Calculated properties

## tetragonal SrMg2Cd9 [I41/amd]
DFT (r2SCAN) results
ρ: 6.90 g cm⁻³
decomposition energy ΔEd (compound minus competing phases): -3 meV/atom
cohesion energy: 1.42 eV/atom
N(EF): 0.26 per eV per atom

## hexagonal HoY3 [P63/mmc]
DFT (r2SCAN) results
ρ: 5.39 g cm⁻³
decomposition energy ΔEd (compound minus competing phases): 2 meV/atom
N(EF): 0.87 per eV per atom

## orthorhombic HfNb2Re [Immm]
DFT (r2SCAN) results
ρ: 12.83 g cm⁻³
decomposition energy ΔEd (compound minus competing phases): 13 meV/atom
cohesion energy: 6.93 eV/atom
N(EF): 0.73 per eV per atom

## tetragonal LaFeRhSi2 [P4/nmm]
DFT (r2SCAN) results
ρ: 6.77 g cm⁻³
decomposition energy ΔEd (compound minus competing phases): 17 meV/atom
cohesion energy: 5.49 eV/atom
N(EF): 0.39 per eV per atom

## orthorhombic ScAsTe [Pnma]
r2SCAN+rVV10 results
ρ: 6.16 g cm⁻³
decomposition energy ΔEd (compound minus competing phases): 22 meV/atom
cohesion energy: 4.38 eV/atom

## tetragonal PbCd16Zn15Se32 [I-4m2]
hybrid DFT (HSE06) results
ρ: 5.42 g cm⁻³
decomposition energy ΔEd (compound minus competing phases): 26 meV/atom

## orthorhombic ZrFeGe2 [Cmce]
DFT (r2SCAN) results
ρ: 7.65 g cm⁻³
decomposition energy ΔEd (compound minus competing phases): 14 meV/atom
cohesion energy: 5.00 eV/atom
N(EF): 0.40 per eV per atom

## NaAlSe2 [I4/mcm]
r2SCAN+rVV10 results
ρ: 3.83 g cm⁻³
decomposition energy ΔEd (compound minus competing phases): 12 meV/atom
cohesion energy: 3.77 eV/atom